First-principles data

Ba2NiPuO6 in Fm-3m by HSE06 => theoretical energy gap 2.50 eV
Y2ScZr in P4mm by r²SCAN => theoretical energy gap 0.00 eV
Pt3Cu3In2 in Pmmm by r²SCAN => interband part of Im ε(ω) at a photon energy of 0.5 eV 110, interband part of Im ε(ω) at a photon energy of 0.75 eV 55, interband part of Im ε(ω) at a photon energy of 1 eV 38, interband part of Im ε(ω) at a photon energy of 1.25 eV 27, interband part of Im ε(ω) at a photon energy of 1.5 eV 22, interband part of Im ε(ω) at a photon energy of 2 eV 16
BaRuAsF in P4/nmm by r²SCAN => C11 144 GPa, C12 60.6 GPa, C13 55.1 GPa, C33 97.4 GPa, C44 38.5 GPa, C66 57.3 GPa
Y2AuAl6Si4 in R-3m by r²SCAN => reflectance (λ = 450 nm) 48 %, reflectance (λ = 550 nm) 48 %, reflectance (λ = 633 nm) 51 %, reflectance (λ = 650 nm) 50 %
La3CuO2S3 in Pnma by r2SCAN shifted to the HSE06 gap => theoretical excess of the optical onset over the energy gap 0.37 eV, optical absorption edge at 10 μm⁻¹ (direct transitions only) 2.66 eV, α_direct at λ = 589 nm 0.78 per μm, ideal solar cell efficiency η (thickness L = 0.5 μm, direct absorption) 17.2 %
Na6CdBr2Cl6 in Fm-3m by r2SCAN+rVV10 => minimum Cd–Cl interatomic distance 2.65 Å, minimum Na–Br interatomic distance 2.83 Å
Y6Ni13Al4 in Im-3m by r²SCAN => Y 4d electron count per atom (filled states) 2.3, EF-referenced center of mass of the occupied Y 4d partial DOS -2.65 eV, Ni 3d electron count per atom (filled states) 8.9, EF-referenced center of mass of the occupied Ni 3d partial DOS -2.07 eV, Al 3p electron count per atom (filled states) 2.4, EF-referenced center of mass of the occupied Al 3p partial DOS -3.28 eV
Ca4InBi in P4/mmm by r²SCAN => ΔEf -0.68 eV/atom
Y3Sb2Te in P-3m1 by r2SCAN+rVV10 => bulk modulus 66 GPa
Y6AgTe5 in C2/m by r2SCAN+rVV10 => V/N 28.7 Å3/atom
C11H10Cl2N2NiO in P-1 by r2SCAN+rVV10 => Bader partial charge averaged over N sites -1.28 e, Bader partial charge averaged over H sites 0.10 e, Bader partial charge averaged over Ni sites 1.14 e, Bader partial charge averaged over C sites 0.26 e, Bader partial charge averaged over O sites -1.16 e, Bader partial charge averaged over Cl sites -0.65 e
Na4MnCr3Se8 in R-3m by r²SCAN => site-resolved magnetic moment (Mn) 4.01 μB, site-resolved magnetic moment (Cr) 2.96 μB
ZnGa2Te4 in I-42m by r2SCAN+rVV10 shifted to the HSE06 gap => theoretical excess of the optical onset over the energy gap 0.19 eV, optical absorption edge at 10 μm⁻¹ (direct transitions only) 2.40 eV, α_direct at λ = 589 nm 5.1 per μm, ideal solar cell efficiency η (thickness L = 0.5 μm, direct absorption) 27.0 %
CaUBr6 in C2/c by r2SCAN+rVV10 => unsigned on-site spin magnetic moment (U, w/ SOC) 1.82 μB, total spin moment (SOC included) 1.90 μB per formula unit
Ba5Ru3O12 in Pnma by r2SCAN shifted to the HSE06 gap => long-wavelength refractive index 2.26, ε∞ 5.12, optical constant n at 589 nm 2.43, Δn (long-wavelength limit) 0.249, 589 nm birefringence 0.387, optical absorption edge at 1 μm⁻¹ (direct transitions only) 1.96 eV
YRh3In2 in P-3m1 by r²SCAN => In 5p electron count per atom (filled states) 2.0, EF-referenced center of mass of the occupied In 5p partial DOS -3.59 eV
V4NiRh4 in I4/mmm by r²SCAN => V/N 13.2 Å3/atom
HgHF3 in P21/c by r²SCAN => ΔE(VB1–VB2) 0.03 eV
La2Pt3Ga2 in Cmcm by r²SCAN => unscreened Drude plasma energy 3.07 eV, minimum unscreened plasma energy over polarizations 2.43 eV, lowest plasmon frequency 13.15 eV, solar absorptance of an opaque sample 45 %, T_lum (film thickness 10 nm) 33 %, width of the photon-energy range with hyperbolic dispersion 0.00 eV
RhInGa in P-62m by r²SCAN => EFG tensor eigenvalue Vzz for In 3.81 ×10²¹ V/m², electric field gradient asymmetry η at the indium nucleus 0.95, magnitude of the In quadrupole coupling constant 71.1 MHz, max. NQR freq. (In) 10.9 MHz, EFG tensor eigenvalue Vzz for Ga -5.09 ×10²¹ V/m², electric field gradient asymmetry η at the gallium nucleus 0.09
K3Na2HgF9 in P-3m1 by r²SCAN => EFG tensor eigenvalue Vzz for Na 0.197 ×10²¹ V/m², electric field gradient asymmetry η at the sodium nucleus 0.00, magnitude of the Na quadrupole coupling constant 0.495 MHz, max. NQR freq. (Na) 0.248 MHz
AuBiSb in P213 by r2SCAN+rVV10 => Au 5d electron count per atom (filled states) 9.5, EF-referenced center of mass of the occupied Au 5d partial DOS -5.27 eV, Bi 6s electron count per atom (filled states) 1.9, EF-referenced center of mass of the occupied Bi 6s partial DOS -11.04 eV, Bi 6p electron count per atom (filled states) 3.2, EF-referenced center of mass of the occupied Bi 6p partial DOS -3.11 eV
LiInSnO4 in Imma by r²SCAN => In 5s electron count per atom (filled states) 0.6, mean energy of the filled indium 5s states measured from the valence band edge -4.24 eV, In 5p electron count per atom (filled states) 0.7, mean energy of the filled indium 5p states measured from the valence band edge -2.56 eV, Sn 5s electron count per atom (filled states) 0.7, mean energy of the filled tin 5s states measured from the valence band edge -5.71 eV